First-principles data

| crystal | space group | case | theory | remark | result |
|---|---|---|---|---|---|
| Sr2P2O7 | C2/m | +2.25% shear strain between [001] and [010] | DFT (PBEsol) | - | energy relative to the unstrained structure 0.749 meV/atom; shearing stress 0.729 GPa |
| trigonal AlGeTe3 | P-31m, trigonal | - | DD-r2SCANH | - | theoretical energy band gap 1.8 eV |
| hexagonal SrNaCO3F | P-6m2, hexagonal | - | DFT (PBEsol) | without LO-TO splitting | highest optical phonon frequency at Γ 1419 cm⁻¹ |
| orthorhombic MgRh5 | Cmmm, orthorhombic | - | DFT-LDA | - | theoretical energy band gap 0.0 eV |
| tetragonal Ir2HfLa | P4/mmm, tetragonal | - | HSE06 hybrid DFT | - | DOS within ~0.2 eV of EF 0.654 states/eV per atom; average Fermi velocity 4.230 10⁵ m/s; isotropic shear modulus μ (Hill approximation) 58.76 GPa; Hill-averaged Young's modulus 156.1 GPa; C11 226.0 GPa; C12 91.30 GPa |
| W2VSi2C5 | P3m1 | - | PET-MAD-S 1.6 (machine-learned potential) | - | heat of formation 0.2 eV per atom |
| In4Al3P4As3 | R3m | - | HSE06 hybrid DFT | - | theoretical energy band gap 1.6 eV |
| rhombohedral perovskite CuLaO3 | - | - | r2SCAN meta-GGA | without LO-TO splitting | highest optical phonon frequency at Γ 592 cm⁻¹ |